Calculated properties

| Crystal | Case | Functional | Remark | Core-level N 1s binding-energy shift (relative to N bonded to 2 H and C in gaseous APTES) [eV] | Initial-state part of the N 1s shift (relative to N bonded to 2 H and C in gaseous APTES) [eV] | Final-state (screening) part of the N 1s shift (relative to N bonded to 2 H and C in gaseous APTES) [eV] |
|---|---|---|---|---|---|---|
| α-cristobalite SiO2(101) slab with single (Q3) silanols at a coverage of 4.9 nm⁻² | N atom (in a molecule with no bond to the surface; bonded to 2 H and C; accepting an H bond from O, donating an H bond to O) of intact adsorbed (3-aminopropyl)triethoxysilane, surface coverage 0.61 nm⁻² | r2SCAN ΔSCF on r2SCAN+rVV10 geometries | not checked against measurements | 0.45 | 1.33 | -0.88 |